DFT results

formula & space group & case & theory & remark & enthalpy of formation [eV per atom] & measured \\
\hline
Cs$_{3}$PBr$_{6}$ & Fm$\bar{3}$m, no. 225 & - & DFT (PBE) & - & -1.27 & - \\
Ag3Cd3Sn2 & Pmm2 & - & DFT (PBE) & doubtful: it includes the strain energy of another functional's geometry & 0.05 & - \\
TaNbN$_{2}$ & Imm2, no. 44 & - & DFT (PBEsol) & - & -1.32 & - \\
NbReS3Te & P3m1 & - & PBE+D3(BJ) & - & -0.55 & - \\
GaAsP$_{2}$Se$_{6}$ & P2$_{1}$, no. 4 & - & DFT (PBE) & doubtful: it includes the strain energy of another functional's geometry & -0.07 & - \\
AuGaZr$_{2}$O$_{6}$ & Pmm2, no. 25 & - & DFT (PBEsol) & - & -2.21 & - \\
Cs2TiCl6 & Fm-3m & - & PET-MAD-S 1.6 (machine-learned potential) & - & -2.17 & formation enthalpy = -1797 kJ/mol \\
La$_{2}$ScTiO$_{6}$ & Fm$\bar{3}$m, no. 225 & - & MACE-MPA-0 (machine-learned potential) & - & -3.44 & - \\
Co2Ni2SiGe & Pm & - & DFT (PBE) & - & -0.30 & - \\
MnRuCo$_{2}$Si$_{2}$ & P$\bar{3}$m1, no. 164 & - & DFT (PBE) & - & -0.45 & - \\
VWGeSi$_{3}$ & Amm2, no. 38 & - & DFT (PBE) & - & -0.27 & - \\
In$_{7}$Sb$_{5}$As$_{2}$ & R3m, no. 160 & - & DFT (PBE) & - & -0.16 & - \\
CuFe$_{7}$C$_{2}$ & P4/mmm, no. 123 & - & DFT-LDA & - & 0.15 & - \\
InAl$_{2}$NP$_{2}$ & P3m1, no. 156 & - & DFT (PBE) & - & -0.26 & - \\
InI (indium(I) iodide) & - & 2D form & DFT (PBE) & doubtful: it includes the strain energy of another functional's geometry & -0.53 & - \\
Bi$_{4}$SeS & Pc, no. 7 & - & DFT (PBEsol) & - & -0.08 & - \\